Computed values

crystal	system	theory	remark	result
interstitial hydrogen in amorphous indium gallium zinc oxide (In:Ga:Zn = 1:2:1)	number of atoms: 171, sample index: 2, Fermi level: CBM, reference: ½H₂	HISS	a learned potential made the glass; not checked against measurements	formation energy at the most stable site (charge +1) -0.56 eV; formation energy at the most stable site (charge -1, counting only the hydride at -1) 0.19 eV
amorphous indium zinc oxide (In:Zn = 1:1 in atomic ratio) with interstitial hydrogen	number of atoms: 162, sample index: 7, Fermi level: CBM, reference: ½H₂	DD-PBE0	a learned potential made the glass; not checked against measurements	formation energy at the most stable site (charge +1) -1.13 eV; formation energy at the most stable site (charge -1, counting only the hydride at -1) 0.57 eV
vacant O site in amorphous Ga–Zn oxide (Ga:Zn = 1:5)	number of atoms: 150, sample index: 3, Fermi level: CBM, reference: ½O₂	DFT-HSE06	a learned potential made the glass; not checked against measurements	formation energy at the most stable site (charge +2) 2.97 eV; formation energy at the most stable site (charge 0) 2.47 eV
interstitial H in amorphous InGaZnO₄ (cooling rate of 270 × 10¹² K/s)	number of atoms: 168, sample index: 4, Fermi level: CBM, reference: ½H₂	DFT-r2SCAN	a learned potential made the glass; not checked against measurements	formation energy at the most stable site (charge +1) -1.32 eV; formation energy at the most stable site (charge -1, counting only the hydride at -1) 0.50 eV
oxygen vacancy in 4:1:1 amorphous In-Ga-Zn oxide (In:Ga:Zn cation ratio)	number of atoms: 174, sample index: 7, Fermi level: CBM, reference: ½O₂	HSE06 (relaxed in HSE06)	a learned potential made the glass; not checked against measurements; corrected for the glass's own relaxation	formation energy at the most stable site (charge 0) 2.45 eV
amorphous indium gallium oxide (In:Ga = 3:1 in atomic ratio) with interstitial hydrogen	number of atoms: 180, sample index: 7, Fermi level: CBM, reference: ½H₂	HISS	a learned potential made the glass; not checked against measurements	formation energy at the most stable site (charge +1) -0.95 eV; formation energy at the most stable site (charge -1, counting only the hydride at -1) 0.60 eV
amorphous indium zinc oxide (In:Zn = 1:2 in atomic ratio) with interstitial hydrogen	number of atoms: 156, sample index: 2, Fermi level: CBM, reference: ½H₂	DFT-HSE06	a learned potential made the glass; not checked against measurements; corrected for the glass's own relaxation	formation energy at the most stable site (charge +1) -1.53 eV
vacant O site in amorphous Ga–Zn oxide (Ga:Zn = 5:1)	number of atoms: 174, sample index: 4, Fermi level: CBM, reference: ½O₂	HSE06 (relaxed in HSE06)	a learned potential made the glass; not checked against measurements	formation energy at the most stable site (charge +2) 3.99 eV; formation energy at the most stable site (charge 0) 2.55 eV
interstitial hydrogen in amorphous indium gallium zinc oxide (In:Ga:Zn = 1:4:1)	number of atoms: 174, sample index: 1, Fermi level: CBM, reference: ½H₂	DFT-HSE06	a learned potential made the glass; not checked against measurements; includes a lasting rearrangement of the glass	formation energy at the most stable site (charge -1, as a hydroxyl beside two trapped electrons) 0.01 eV
amorphous gallium zinc oxide (Ga:Zn = 2:1 in atomic ratio) with interstitial hydrogen	number of atoms: 168, sample index: 5, Fermi level: CBM, reference: ½H₂	HSE06 (relaxed in HSE06)	a learned potential made the glass; not checked against measurements	formation energy at the most stable site (charge +1) -0.12 eV; formation energy at the most stable site (charge -1, counting only the hydride at -1) -0.70 eV
interstitial H in amorphous In-Ga-Zn oxide (In:Ga:Zn = 3:1:1)	168-atom sample no. 4, Fermi level at the conduction band minimum, against ½H2	DFT-r2SCAN	a learned potential made the glass; not checked against measurements; the trap may ionise in a larger cell; includes a lasting rearrangement of the glass	formation energy at the most stable site (charge -1, as a hydroxyl beside two trapped electrons) 0.74 eV
vacant O site in amorphous In–Ga oxide (In:Ga = 2:1)	number of atoms: 180, sample index: 2, Fermi level: CBM, reference: ½O₂	HISS	a learned potential made the glass; not checked against measurements	formation energy at the most stable site (charge +2) 2.49 eV; formation energy at the most stable site (charge 0) 3.12 eV
an O vacancy in amorphous In-Ga-Zn oxide (In:Ga:Zn = 2:1:2)	161-atom sample no. 1, Fermi level at the conduction band minimum, against ½O2	DFT-r2SCAN	a learned potential made the glass; not checked against measurements	formation energy at the most stable site (charge +2) 1.52 eV; formation energy at the most stable site (charge 0) 2.83 eV
vacant O site in amorphous In–Ga oxide (In:Ga = 1:1)	number of atoms: 180, sample index: 7, Fermi level: CBM, reference: ½O₂	DFT-HSE06	a learned potential made the glass; not checked against measurements	formation energy at the most stable site (charge 0) 2.28 eV
vacant O site in amorphous In–Ga oxide (In:Ga = 1:2)	number of atoms: 180, sample index: 1, Fermi level: CBM, reference: ½O₂	DD-PBE0	a learned potential made the glass; not checked against measurements; corrected for the glass's own relaxation	formation energy at the most stable site (charge +2) 2.96 eV
vacant O site in amorphous In–Zn oxide (In:Zn = 5:1)	number of atoms: 174, sample index: 5, Fermi level: CBM, reference: ½O₂	HISS	a learned potential made the glass; not checked against measurements	formation energy at the most stable site (charge 0) 2.67 eV
interstitial hydrogen in amorphous indium gallium zinc oxide (In:Ga:Zn = 2:1:1)	number of atoms: 171, sample index: 6, Fermi level: CBM, reference: ½H₂	DFT-HSE06	a learned potential made the glass; not checked against measurements	formation energy at the most stable site (charge +1) -1.16 eV; formation energy at the most stable site (charge -1, counting only the hydride at -1) 1.09 eV; formation energy at the most stable site (charge -1, as a hydroxyl beside two trapped electrons) 0.83 eV
interstitial hydrogen in amorphous indium gallium zinc oxide (In:Ga:Zn = 5:1:3)	number of atoms: 168, sample index: 2, Fermi level: CBM, reference: ½H₂	DFT-HSE06	a learned potential made the glass; not checked against measurements; includes a lasting rearrangement of the glass	formation energy at the most stable site (charge -1, as a hydroxyl beside two trapped electrons) 0.00 eV
vacant O site in amorphous In–Zn oxide (In:Zn = 2:1)	number of atoms: 168, sample index: 8, Fermi level: CBM, reference: ½O₂	DFT-HSE06	a learned potential made the glass; not checked against measurements	formation energy at the most stable site (charge +2) 1.09 eV; formation energy at the most stable site (charge 0) 2.55 eV
oxygen vacancy in 2:1:3 amorphous In-Ga-Zn oxide (In:Ga:Zn cation ratio)	number of atoms: 162, sample index: 2, Fermi level: CBM, reference: ½O₂	HISS	a learned potential made the glass; not checked against measurements	formation energy at the most stable site (charge +2) 2.83 eV; formation energy at the most stable site (charge 0) 2.91 eV
interstitial H in amorphous In-Ga-Zn oxide (In:Ga:Zn = 10:1:1)	177-atom sample no. 1, Fermi level at the conduction band minimum, against ½H2	DD-PBE0	a learned potential made the glass; not checked against measurements; includes a lasting rearrangement of the glass	formation energy at the most stable site (charge -1, as a hydroxyl beside two trapped electrons) 0.05 eV
H interstitial in amorphous Ga₂O₃	number of atoms: 180, sample index: 7, Fermi level: CBM, reference: ½H₂	DFT-r2SCAN	a learned potential made the glass; not checked against measurements	formation energy at the most stable site (charge +1) -0.47 eV; formation energy at the most stable site (charge -1, counting only the hydride at -1) 0.50 eV
interstitial H in amorphous In-Ga oxide (In:Ga = 1:5)	180-atom sample no. 7, Fermi level at the conduction band minimum, against ½H2	HSE06 (relaxed in HSE06)	a learned potential made the glass; not checked against measurements	formation energy at the most stable site (charge +1) -0.53 eV; formation energy at the most stable site (charge -1, counting only the hydride at -1) 0.39 eV
an O vacancy in amorphous In-Ga-Zn oxide (In:Ga:Zn = 1:1:4)	156-atom sample no. 6, Fermi level at the conduction band minimum, against ½O2	DFT-HSE06	a learned potential made the glass; not checked against measurements	formation energy at the most stable site (charge +2) 2.13 eV; formation energy at the most stable site (charge 0) 2.77 eV
interstitial hydrogen in amorphous indium gallium zinc oxide (In:Ga:Zn = 1:1:2)	number of atoms: 162, sample index: 8, Fermi level: CBM, reference: ½H₂	DD-PBE0	a learned potential made the glass; not checked against measurements	formation energy at the most stable site (charge +1) -0.46 eV; formation energy at the most stable site (charge -1, counting only the hydride at -1) 0.18 eV
oxygen vacancy in 2:3:1 amorphous In-Ga-Zn oxide (In:Ga:Zn cation ratio)	number of atoms: 174, sample index: 6, Fermi level: CBM, reference: ½O₂	DD-PBE0	a learned potential made the glass; not checked against measurements	formation energy at the most stable site (charge +2) 3.05 eV; formation energy at the most stable site (charge 0) 2.56 eV
an O vacancy in amorphous In-Ga-Zn oxide (In:Ga:Zn = 3:1:2)	168-atom sample no. 1, Fermi level at the conduction band minimum, against ½O2	DFT-HSE06	a learned potential made the glass; not checked against measurements; corrected for the glass's own relaxation	formation energy at the most stable site (charge +2) 1.12 eV
amorphous gallium zinc oxide (Ga:Zn = 1:1 in atomic ratio) with interstitial hydrogen	number of atoms: 162, sample index: 5, Fermi level: CBM, reference: ½H₂	DFT-r2SCAN	a learned potential made the glass; not checked against measurements	formation energy at the most stable site (charge +1) -0.56 eV; formation energy at the most stable site (charge -1, counting only the hydride at -1) 0.38 eV; formation energy at the most stable site (charge -1, as a hydroxyl beside two trapped electrons) 0.15 eV